Task: estimate the optB88-vdW//rev-vdW-DF2 result for the elementary step *Si(CH3)3(OC(CH3)(CHC(CH3)(O))) → *Si(CH3)2(OC(CH3)(CHC(CH3)(O))) + *CH3 over Mo(110) (remark: the same calculation in rev-vdW-DF2 missed its lab check; it probably has a faster way to split; only an estimate, as no saddle converged).
Answer: activation energy from the adsorbed reactant 0.33 eV and ETS relative to the gas-phase reactant -3.07 eV

Task: estimate the r2SCAN+rVV10//rev-vdW-DF2 result for the reaction Ru(PhEt)(chd)* → Ru(chd)* + PhEt* on Ru(0001) precovered with 5.0 O per nm² (1.59 nm² cell, PhEt: ethylbenzene, chd: 1,3-cyclohexadiene) (remark: the same calculation in rev-vdW-DF2 missed its lab check on clean surfaces' barriers; DFT didn't follow the whole path; the saddle is mainly another motion than the bond's breaking).
Answer: activation energy from the adsorbed reactant 1.09 eV

Q: What does r2SCAN+rVV10//rev-vdW-DF2 give for the reaction Rh(EtCp)(chd)* → Rh(cyclo[C(CHCH3)CHCHCHCH])(chd)* + H* on Rh(111) (chd: 1,3-cyclohexadiene) (remark: the same calculation in rev-vdW-DF2 missed its lab check; the slab's lower magnetic state isn't used)?
A: The activation energy from the adsorbed reactant is 0.32 eV and the ETS relative to the gas-phase reactant is -1.59 eV.